According to transition-state theory on r2SCAN+rVV10, (2,4-dimethylpentadienyl)(ethylcyclopentadienyl)ruthenium adsorbed on amorphous SiO2 with 4.1 OH/nm² (1.45 nm² of surface per supercell) (remark: not checked against measurements; one patch of a glass that a learned potential made; the slab has a lower form) has a Arrhenius activation energy of molecular desorption (250 °C) of 1.11 eV, a log10 of the prefactor of molecular desorption in s⁻¹ (250 °C) of 18.2, a log10 of the rate constant of molecular desorption in s⁻¹ (150 °C) of 5.0, a log10 of the rate constant of molecular desorption in s⁻¹ (250 °C) of 7.5, a log10 of the rate constant of molecular desorption in s⁻¹ (350 °C) of 9.2 and a log10 of the rate constant of molecular desorption in s⁻¹ (450 °C) of 10.4.